| crystal | symmetry | theory | remark | energy of mixing from Ag2ZnAlTe4 and Ag2CdAlTe4 in the I-4 structure [meV/atom] |
|---|---|---|---|---|
| ordered Ag2Zn0.5Cd0.5AlTe4 | No. 5 | optB88-vdW | doubtful: it includes the strain energy of another functional's geometry | 1.139 |